First-principles data

Formula	System	Functional	Remark	Lower bound on log10 of the TiN(100):SiO$_2$ uptake-rate ratio at 250 °C	Lower bound on log10 of the TiN(100):SiO$_2$ uptake-rate ratio at 350 °C	Upper limit of log10 of the uptake rate on TiN(100) over that on SiO$_2$ at 250 °C	Upper limit of log10 of the uptake rate on TiN(100) over that on SiO$_2$ at 350 °C
clean TiN(100) vs. a-SiO$_2$ with 4.1 OH/nm²	initial uptake of tricarbonyl(trimethylenemethane)ruthenium after the inhibitor acetylacetone (enol) (100 Pa; a full layer wherever it stays), precursor at 10 Pa	transition-state theory on optB88-vdW//r2SCAN+rVV10 (no better than guessing on published processes)	r2SCAN+rVV10 missed its lab check on sticking probabilities; first steps on ideal surfaces, not a film's selectivity; one patch of a glass that a learned potential made; the limits are for a further step that takes 1 s or no time; the reference surface relaxed to a lower form; the slab has a lower form; this approach missed its lab check on selectivity; uptake on TiN(100) may be too low	-28.9	-24.4	-26.7	-20.4